{"compound": "hexagonal Nb₂InB", "space_group": "P6₃/mmc, No. 194", "method": "r2SCAN", "ρλ along the worst axis [×10⁻¹⁶ Ω m²]": 29.0}
{"compound": "orthorhombic UMoO₄", "space_group": "Cmmm, No. 65", "method": "r²SCAN+U", "molybdenum electric field gradient (Vzz) [×10²¹ V/m²]": 6.21, "EFG asymmetry parameter η at the Mo site": 0.63, "unsigned quadrupole coupling constant (QCC) of Mo [MHz]": 3.30, "highest nuclear quadrupole resonance frequency of molybdenum [MHz]": 0.929}
{"compound": "tetragonal MgInSn₂", "space_group": "P4/mmm, No. 123", "method": "r2SCAN", "bare plasma frequency ωpl [eV]": 8.36, "root mean square (RMS) electron velocity on the Fermi surface [×10⁵ m/s]": 12.9, "electrical resistivity times electron MFP [×10⁻¹⁶ Ω m²]": 9.63, "min. plasma freq. [eV]": 7.57, "largest principal plasma frequency [eV]": 8.73, "resistivity scaling figure of merit ρλ for the best axis [×10⁻¹⁶ Ω m²]": 9.06}
{"compound": "C10H19Br2N3", "space_group": "P21", "method": "r²SCAN+rVV10", "elastic stiffness C11 [GPa]": 20.5, "elastic stiffness C12 [GPa]": 9.1, "elastic stiffness C13 [GPa]": 8.1, "elastic stiffness C22 [GPa]": 14.2, "elastic stiffness C23 [GPa]": 11.4, "elastic stiffness C33 [GPa]": 21.7}
{"compound": "cubic Eu₂CdTl", "space_group": "Fm3̄m, No. 225", "method": "r2SCAN", "net magnetic moment μ [μB per atom]": 0.00}
{"compound": "W4Mo3Cr", "space_group": "P4/mmm", "method": "r2SCAN", "ρλ along the worst axis [×10⁻¹⁶ Ω m²]": 10.4, "charge-current spin polarization Pj [%]": -13}
{"compound": "monoclinic Bi₄TeS₅", "space_group": "C2/m, No. 12", "method": "r²SCAN+rVV10", "barycentre of the filled part of the Te 5p band referenced to the valence band edge Ev [eV]": -2.36, "3p-projected electron count per S site in the occupied bands": 4.7, "barycentre of the filled part of the S 3p band referenced to the valence band edge Ev [eV]": -2.00}
{"compound": "cubic PbLa₃I₃", "space_group": "I4₁32, No. 214", "method": "r²SCAN+rVV10", "remark": "metallic, and in good metals electrons carry most of the heat", "bulk/shear modulus ratio": 1.96, "P-wave velocity VP [km s⁻¹]": 2.92, "transverse sound velocity [km s⁻¹]": 1.61, "average sound velocity [km s⁻¹]": 1.79, "Debye temperature [K]": 158, "minimum lattice thermal conductivity κ_min [W/mK]": 0.30}
{"compound": "monoclinic Ba₂BiTaS₆", "space_group": "C2/m, No. 12", "method": "HSE06", "calculated min. direct gap [eV]": 1.69, "bandgap calculated with spin–orbit coupling (SOC) [eV]": 1.18, "calculated direct band gap with SOC [eV]": 1.40}
{"compound": "monoclinic RbKNaBP₂", "space_group": "C2/m, No. 12", "method": "r²SCAN+rVV10", "E_f [eV/atom]": -0.53}
{"compound": "La2Ag2GeSi", "space_group": "P-6m2", "method": "r2SCAN", "mean Bader atomic volume of lanthanum [Å3]": 22.8, "mean Bader atomic volume of silver [Å3]": 22.9, "mean Bader atomic volume of germanium [Å3]": 26.2, "mean Bader atomic volume of silicon [Å3]": 25.9}
{"compound": "trigonal RbLiPaBr₆", "space_group": "P3̄1c, No. 163", "method": "r²SCAN+rVV10", "rubidium electric field gradient (Vzz) [×10²¹ V/m²]": -1.41, "EFG asymmetry parameter η at the Rb site": 0.00, "unsigned quadrupole coupling constant (QCC) of Rb [MHz]": 4.55, "highest nuclear quadrupole resonance frequency of rubidium [MHz]": 2.27, "lithium electric field gradient (Vzz) [×10²¹ V/m²]": -0.009, "EFG asymmetry parameter η at the Li site": 0.00}
{"compound": "TlUCl6", "space_group": "C2/m", "method": "r²SCAN+rVV10", "mean Bader atomic volume of thallium [Å3]": 32.3, "mean Bader atomic volume of uranium [Å3]": 17.2, "mean Bader atomic volume of chlorine [Å3]": 31.3}
{"compound": "Ca2IClF2", "space_group": "P4mm", "method": "r²SCAN shifted to the HSE06 gap + spin-orbit coupling", "optical absorption edge at 1 μm⁻¹ (direct transitions only) [eV]": 5.16, "calculated energy difference ΔE (absorption onset minus band gap) [eV]": 0.14, "optical absorption edge at 10 μm⁻¹ (direct transitions only) [eV]": 5.89, "α_dir(589 nm) [per μm]": 0.00, "limiting efficiency of a 0.5-micrometre-thick solar cell based on the direct absorption spectrum [%]": 0.0}
{"compound": "Cs2OsCl6", "space_group": "Fm-3m", "method": "r²SCAN+rVV10 shifted to the HSE06 gap", "zero-frequency electronic refractive index": 2.00, "ion-clamped dielectric constant": 3.98, "refractive index at 589 nm": 1.65, "optical absorption edge at 1 μm⁻¹ (direct transitions only) [eV]": 1.63, "calculated energy difference ΔE (absorption onset minus band gap) [eV]": 0.05, "optical absorption edge at 10 μm⁻¹ (direct transitions only) [eV]": 1.63}
{"compound": "monoclinic AuTa₂S₆", "space_group": "C2/m, No. 12", "method": "r²SCAN+rVV10", "elastic shear modulus [GPa]": 26.9, "Young's modulus of elasticity [GPa]": 68.1, "transverse contraction ratio": 0.26, "mass per unit volume [g/cm^3]": 6.97, "bulk modulus B [GPa]": 33.4, "universal anisotropy index (5G_V/GR + KV/KR − 6)": 5.4}